DFT results

| formula | symmetry | functional | remark | formation energy [eV/atom] |
|---|---|---|---|---|
| triclinic FeTeCl7 | P1 | r2SCAN+D3(BJ) | - | -0.93 |
| triclinic C8H7BrSe2 | P-1 | DFT (LDA) | doubtful: it includes the strain energy of another functional's geometry | 0.08 |
| hexagonal SrRhO3 | P63/mmc | WC | - | -1.63 |
| trigonal Sn4Si7C | P3m1 | r2SCAN+SOC | - | 0.44 |
| monoclinic LaInCdTeSe2 | Pm | SOGGA | doubtful: it includes the strain energy of another functional's geometry | -0.87 |
| orthorhombic Ti3Co5 | Cmmm | DFT (PBEsol) | - | -0.38 |
| rhombohedral CaLa2PbO6 | R-3 | DFT (PBEsol) | - | -2.66 |
| AuCd-type NbPt | - | hybrid DFT (HSE06) | doubtful: it includes the strain energy of another functional's geometry | -0.76 |
| Mo3Ir2Cu3 | R32 | vdW-DF2 | doubtful: it includes the strain energy of another functional's geometry | 0.18 |
| MgMnCoPt | P-43m | DFT (r2SCAN) | - | -0.35 |
| tetragonal Rh5GaP | P4/mmm | r2SCAN+rVV10 | - | -0.46 |
| tetragonal MoAu3 | I4/mmm | SevenNet-0 (machine-learned potential) | - | 0.28 |
| monoclinic TaNb2MoC4 | Cm | r2SCAN+SOC | doubtful: it includes the strain energy of another functional's geometry | -0.52 |
| monoclinic CdZn3S3Se | Cm | N12 | - | -0.66 |
| Zn2Sn2P3Sb | C2 | DFT (PBEsol) | - | -0.11 |
| monoclinic FePS4 | C2/m | SevenNet-0 (machine-learned potential) | doubtful: it includes the strain energy of another functional's geometry | -0.13 |